amorphous oxide with a metal composition of In:Ga:Zn = 5:1:3, O atom (bonded to 2 In and 2 Zn; 3.72 Å from the defect) at an O vacancy holding one H (charge +1; as H on metal; the missing O was bonded to 2 In and 2 Zn; nearest metals Zn at 1.9 Å, Zn at 2.0 Å, In at 2.2 Å, In at 2.4 Å and Ga at 3.3 Å); DFT-r2SCAN (remark: not checked against measurements; a learned potential made the glass; without the cell's charged background, about 0.2 eV higher per unit of positive charge; with the core hole its sign may differ); initial-state O 1s core-level binding energy shift relative to the O average in the defect-free film: 0.14 eV; O 1s BE shift (initial state only, same atom, defective minus pristine): -0.08 eV
amorphous In-Ga-Zn oxide (In:Ga:Zn = 2:1:3), O atom (bonded to 1 In, 1 Ga and 2 Zn; to 2 In and 2 Zn without the defect; 3.79 Å from the defect) at an O vacancy (charge +2; the missing O was bonded to 1 In and 3 Zn; nearest metals Zn at 1.9 Å, Zn at 2.1 Å, In at 2.5 Å, Zn at 2.6 Å and Zn at 3.1 Å); DFT-r2SCAN (remark: not checked against measurements; a learned potential made the glass; without the cell's charged background, about 0.2 eV higher per unit of positive charge; with the core hole its sign may differ); initial-state O 1s core-level binding energy shift relative to the O average in the defect-free film: -0.83 eV; O 1s BE shift (initial state only, same atom, defective minus pristine): -0.15 eV
a-In2O3, O atom (bonded to 4 In; 3.70 Å from the defect) at an O vacancy holding one H (charge +1; as H on metal; the missing O was bonded to 3 In; nearest metals In at 2.1 Å, In at 2.2 Å, In at 2.3 Å, In at 3.1 Å and In at 3.2 Å); DFT-r2SCAN (remark: not checked against measurements; a learned potential made the glass; without the cell's charged background, about 0.2 eV higher per unit of positive charge; with the core hole its sign may differ); initial-state O 1s core-level binding energy shift relative to the O average in the defect-free film: 0.25 eV; O 1s BE shift (initial state only, same atom, defective minus pristine): 0.07 eV
amorphous InGaZnO4 (cooled at 270 K/ps), O atom (bonded to 2 In and 1 Zn; 3.45 Å from the defect) at an O vacancy with one H 3.5 Å away (charge -1; as H on metal; the missing O was bonded to 1 In and 3 Zn; the metals nearest to the vacant site are In at 1.6 Å, In at 1.8 Å, Zn at 2.0 Å, Zn at 3.6 Å and In at 3.9 Å); DFT-r2SCAN (remark: not checked against measurements; a learned potential made the glass; metals trap two of the electrons, and in HSE06 such forms are almost never as stable as charge +1; includes a lasting rearrangement of the glass; without the cell's charged background, about 0.2 eV higher per unit of positive charge; with the core hole its sign may differ); initial-state O 1s core-level binding energy shift relative to the O average in the defect-free film: -0.08 eV; O 1s BE shift (initial state only, same atom, defective minus pristine): 0.11 eV
amorphous indium-zinc oxide (1:3 In:Zn), O atom (bonded to 4 Zn; 3.87 Å from the defect) at an O vacancy (charge 0; the missing O was bonded to 1 In and 3 Zn; nearest metals In at 1.7 Å, Zn at 1.8 Å, Zn at 2.1 Å, Zn at 2.5 Å and In at 3.3 Å); DFT-r2SCAN (remark: not checked against measurements; a learned potential made the glass; it may ionize in a larger cell; with the core hole its sign may differ); initial-state O 1s core-level binding energy shift relative to the O average in the defect-free film: -0.70 eV; O 1s BE shift (initial state only, same atom, defective minus pristine): -0.10 eV
amorphous oxide with a metal composition of In:Ga:Zn = 1:4:1, O atom (bonded to 3 Ga and 1 Zn; 2.48 Å from the defect) at an O vacancy holding one H (charge +1; as H on metal; the missing O was bonded to 1 In, 1 Ga and 1 Zn; nearest metals Ga at 1.9 Å, In at 2.2 Å, Zn at 2.2 Å, Ga at 3.4 Å and Ga at 3.6 Å); DFT-r2SCAN (remark: not checked against measurements; a learned potential made the glass; without the cell's charged background, about 0.2 eV higher per unit of positive charge; with the core hole its sign may differ); initial-state O 1s core-level binding energy shift relative to the O average in the defect-free film: 0.65 eV; O 1s BE shift (initial state only, same atom, defective minus pristine): 0.41 eV
amorphous In-Ga oxide (In:Ga = 2:1), O atom (bonded to 2 In and 2 Ga; 3.64 Å from the defect) at an O vacancy (charge 0; the missing O was bonded to 1 In and 2 Ga; nearest metals In at 1.8 Å, Ga at 1.8 Å, Ga at 2.7 Å, Ga at 3.0 Å and In at 3.6 Å); DFT-r2SCAN (remark: not checked against measurements; a learned potential made the glass; the structure isn't a minimum in HSE06; it may ionize in a larger cell; with the core hole its sign may differ); initial-state O 1s core-level binding energy shift relative to the O average in the defect-free film: -0.23 eV; O 1s BE shift (initial state only, same atom, defective minus pristine): -0.07 eV
amorphous indium-zinc oxide (1:5 In:Zn), O atom (bonded to 4 Zn; 3.58 Å from the defect) at interstitial H (charge -1; as a hydroxyl; nearest metals Zn at 2.4 Å, Zn at 2.5 Å, Zn at 2.7 Å, Zn at 2.8 Å and In at 2.8 Å); DFT-r2SCAN (remark: not checked against measurements; a learned potential made the glass; it may ionize in a larger cell; metals trap two of the electrons, and in HSE06 such forms are almost never as stable as charge +1; includes a lasting rearrangement of the glass; without the cell's charged background, about 0.2 eV higher per unit of positive charge; with the core hole its sign may differ); initial-state O 1s core-level binding energy shift relative to the O average in the defect-free film: -0.20 eV; O 1s BE shift (initial state only, same atom, defective minus pristine): -0.01 eV
amorphous In-Ga-Zn oxide (In:Ga:Zn = 2:1:2), O atom (bonded to 2 In and 2 Zn; 3.14 Å from the defect) at interstitial H (charge -1; as H on metal; nearest metals Zn at 1.7 Å, Zn at 1.7 Å, In at 3.2 Å, In at 3.2 Å and Zn at 3.5 Å); DFT-r2SCAN (remark: not checked against measurements; a learned potential made the glass; usually not the lowest form at this charge; without the cell's charged background, about 0.2 eV higher per unit of positive charge; with the core hole its sign may differ); initial-state O 1s core-level binding energy shift relative to the O average in the defect-free film: -0.02 eV; O 1s BE shift (initial state only, same atom, defective minus pristine): 0.36 eV
amorphous indium-zinc oxide (1:1 In:Zn), O atom (bonded to 3 In and 1 Zn; 2.89 Å from the defect) at an O vacancy (charge +2; the missing O was bonded to 2 In and 2 Zn; nearest metals In at 2.1 Å, In at 2.2 Å, Zn at 2.4 Å, Zn at 2.7 Å and Zn at 3.3 Å); DFT-r2SCAN (remark: not checked against measurements; a learned potential made the glass; without the cell's charged background, about 0.2 eV higher per unit of positive charge; with the core hole its sign may differ); initial-state O 1s core-level binding energy shift relative to the O average in the defect-free film: -0.04 eV; O 1s BE shift (initial state only, same atom, defective minus pristine): 0.31 eV
amorphous indium-gallium oxide (1:2 In:Ga), O atom (bonded to 3 Ga; to 4 Ga without the defect; 1.68 Å from the defect) at an O vacancy (charge +2; the missing O was bonded to 3 Ga; nearest metals Ga at 1.9 Å, Ga at 2.2 Å, Ga at 2.6 Å, In at 2.8 Å and Ga at 3.1 Å); DFT-r2SCAN (remark: not checked against measurements; a learned potential made the glass; includes a lasting rearrangement of the glass; without the cell's charged background, about 0.2 eV higher per unit of positive charge; with the core hole its sign may differ); initial-state O 1s core-level binding energy shift relative to the O average in the defect-free film: 0.72 eV; O 1s BE shift (initial state only, same atom, defective minus pristine): -0.04 eV
amorphous indium-zinc oxide (2:1 In:Zn), O atom (bonded to 2 In and 2 Zn; 3.49 Å from the defect) at an O vacancy (charge 0; the missing O was bonded to 1 In and 2 Zn; nearest metals Zn at 1.7 Å, In at 1.8 Å, Zn at 2.4 Å, In at 3.5 Å and In at 3.5 Å); DFT-r2SCAN (remark: not checked against measurements; a learned potential made the glass; includes a lasting rearrangement of the glass; with the core hole its sign may differ); initial-state O 1s core-level binding energy shift relative to the O average in the defect-free film: 0.04 eV; O 1s BE shift (initial state only, same atom, defective minus pristine): -0.11 eV
amorphous oxide with a metal composition of In:Ga:Zn = 3:2:1, O atom (bonded to 1 In, 1 Ga and 1 Zn; 3.40 Å from the defect) at interstitial H (charge +1; as a hydroxyl; nearest metals In at 2.3 Å, In at 2.5 Å, In at 2.6 Å, Zn at 2.7 Å and In at 2.8 Å); DFT-r2SCAN (remark: not checked against measurements; a learned potential made the glass; without the cell's charged background, about 0.2 eV higher per unit of positive charge; with the core hole its sign may differ); initial-state O 1s core-level binding energy shift relative to the O average in the defect-free film: -0.10 eV; O 1s BE shift (initial state only, same atom, defective minus pristine): 0.11 eV
amorphous gallium-zinc oxide (1:2 Ga:Zn), O atom (bonded to 1 Ga and 3 Zn; 2.83 Å from the defect) at an O vacancy holding two H (charge +2; as one H on metal and a hydroxyl; the missing O was bonded to 1 Ga and 3 Zn; nearest metals Ga at 1.7 Å, Zn at 2.1 Å, Zn at 2.3 Å, Zn at 2.9 Å and Ga at 3.4 Å); DFT-r2SCAN (remark: not checked against measurements; a learned potential made the glass; without the cell's charged background, about 0.2 eV higher per unit of positive charge; with the core hole its sign may differ); initial-state O 1s core-level binding energy shift relative to the O average in the defect-free film: 1.05 eV; O 1s BE shift (initial state only, same atom, defective minus pristine): 0.47 eV
amorphous indium-gallium oxide (1:5 In:Ga), O atom (bonded to 1 In and 2 Ga; 3.85 Å from the defect) at an O vacancy holding one H (charge -1; as H on metal; the missing O was bonded to 1 In and 2 Ga; nearest metals Ga at 1.6 Å, In at 1.7 Å, Ga at 2.2 Å, Ga at 3.3 Å and In at 3.4 Å); DFT-r2SCAN (remark: not checked against measurements; a learned potential made the glass; metals trap two of the electrons, and in HSE06 such forms are almost never as stable as charge +1; includes a lasting rearrangement of the glass; without the cell's charged background, about 0.2 eV higher per unit of positive charge; with the core hole its sign may differ); initial-state O 1s core-level binding energy shift relative to the O average in the defect-free film: 0.21 eV; O 1s BE shift (initial state only, same atom, defective minus pristine): 0.08 eV
amorphous indium-zinc oxide (5:1 In:Zn), O atom (bonded to 4 In; 2.84 Å from the defect) at an O vacancy (charge +2; the missing O was bonded to 4 In; nearest metals In at 1.8 Å, In at 2.4 Å, In at 2.9 Å, In at 3.0 Å and Zn at 3.2 Å); DFT-r2SCAN (remark: not checked against measurements; a learned potential made the glass; without the cell's charged background, about 0.2 eV higher per unit of positive charge; with the core hole its sign may differ); initial-state O 1s core-level binding energy shift relative to the O average in the defect-free film: 0.48 eV; O 1s BE shift (initial state only, same atom, defective minus pristine): -0.04 eV